DFT results

compound  symmetry  system  method  remark  result
monoclinic HfO$_{2}$  P2$_{1}$/c  copper–lanthanum defect pair (Cu$_{i}$–La$_{Hf}$), charge -1, spin 1/2, about C1 symmetry, nucleus: O with 4 Hf at 2.10 to 2.26 Å, 2.88 Å from the atom with the most spin  hybrid DFT (HSE06)  this charge is never the stable one  ¹⁷O isotropic hyperfine coupling constant -16.0 MHz; ¹⁷O dipolar hyperfine coupling T (A∥ = a$_{iso}$ + 2T) -7.65 MHz; ¹⁷O quadrupole coupling constant -0.65 MHz; asymmetry parameter of the electric-field-gradient (EFG) tensor 0.14; spin-up minus spin-down electron count in the atom's Voronoi cell 0.068 electrons; spin-up minus spin-down s occupation in the atom's PAW sphere 0.002 electrons
monoclinic ZrO2  P21/c  In on Zr's site, charge +1, spin 1, about C1 symmetry, nucleus: O with 1 In at 2.08 Å and 2 Zr at 2.08 to 2.12 Å, 2.78 Å from the atom with the most spin  PBEsol on HSE06 geometries  a lower, rearranged state exists  ¹⁷O isotropic hyperfine coupling constant -3.43 MHz; ¹⁷O dipolar hyperfine coupling T (A∥ = a$_{iso}$ + 2T) 4.40 MHz; ¹⁷O quadrupole coupling constant -1.84 MHz; spin-up minus spin-down electron count in the atom's Voronoi cell 0.110 electrons